r2SCAN run on ordered Sn₀.₁Ge₀.₉ (Imm2, No. 44), ε_biax = -2% in the (100) plane finished: mean atomic volume = 23.2 Å^3/atom
PBE+U run on RbNiHfF₇ (Cmcm, No. 63) finished: largest atomic spin magnetic moment = 1.860 Bohr magnetons